Calculated properties

We ran r2SCAN on orthorhombic ZrY2N (space group Immm) (face: (0 1 0)) and found that its relative area of the {010} form in the equilibrium morphology is 13 %.

When orthorhombic PtScY2 (space group Pnma) (face: (0 1 0)) is calculated with r2SCAN, the relative area of the {010} form in the equilibrium morphology is 5 %.